First-principles data

Formula, Space group, System, Method, Frequency below which heat is carried in 100 nm grains (50%) [cm-1], Frequency below which heat is carried in 100 nm grains (90%) [cm-1]
AgAlTeS, Cc, for T = 300 K, r2SCAN+rVV10, 37, 307